* tetragonal ScHfRhZn (110) surface (P4mm, #99), 6.9 Å film: optPBE-vdW workfunction 4.06 eV
* Pd3In (Fmmm): r²SCAN cell volume per atom 16.1 Å³ per atom
* tetragonal ScGeO (P4/nmm, #129): MACE-MPA-0 (machine-learned potential) formation enthalpy -2.16 eV/atom
* magnesium metasilicate post-perovskite, Sn on the Si site, 1 in 12: HSE06 theoretical largest spacing between adjacent energy levels near the Fermi level 6.438 eV, theoretical energy of the lowest unoccupied state relative to the highest occupied state 6.438 eV; vs expt.: undoped MgSiO3 (enstatite, Pbca): band gap = 8.8 eV (300 K, normal-incidence specular reflectance)
* cubic CaMgAgGa (110) surface (F-43m, #216), 9.8 Å film: r²SCAN surface energy 0.70 J/m²
* tetragonal LaRh2P2 (100) surface (P4/nmm, #129), 12.5 Å film: HSE06 density of electronic states g(E) within roughly 0.2 eV on either side of the Fermi level 0.243 states/eV per atom
* tetragonal Co2Ni3 (001) surface (I4/mmm, #139), 17.5 Å film: r²SCAN+rVV10 (remark: doubtful: it includes the strain energy of another functional's geometry) surface energy 2.88 J/m²
* Ag4Al3, (100) film, about 11 Å thick ({211} on the underlying cubic axes), with Cu for the outermost Ag: HSE12s theoretical Eg 0.00 eV
* rhombohedral Au3In3Sb (R-3, #148): PBEsol (remark: without LO-TO splitting) ω_max(Γ) 147 cm⁻¹
* orthorhombic Cd5ZnS4Se2 (Pmm2, #25): vdW-DF theoretical Eg 0.86 eV
* trigonal Sc3AgAu2Al3 (P31c, #159): rMS-RPBEl density of electronic states g(E) within roughly 0.4 eV on either side of the Fermi level 0.380 states/eV per atom
* monoclinic Ga4Al4N7P (Cm, #8), neutral Al-site vacancy (site 2 of 4), 32-atom cell: r²SCAN+D4 (remark: doubtful: a label or description may not fit the structure that was computed) net spin magnetization integrated over the cell 0.375 Bohr magnetons, largest on-site spin moment 0.275 Bohr magnetons